Computed values

Formula	Symmetry	Theory	Remark	Result
ZrIr	No. 63	r2SCAN	-	ΔHf -0.88 eV/atom
BaCaOS	No. 186	PBEsol+U+D4	without LO-TO splitting	highest optical phonon frequency at Γ 547 1/cm
CaCuGa2Si	No. 44	PBEsol	-	polycrystalline longitudinal sound velocity 5.203 km/s; isotropic aggregate VS 2.971 km/s; θD from the mean sound velocity 380.0 K
HfAu2Al	No. 194	PET-OMat-S (machine-learned potential)	-	min. optical phonon freq. at Γ (imag. as negative) 50.50 1/cm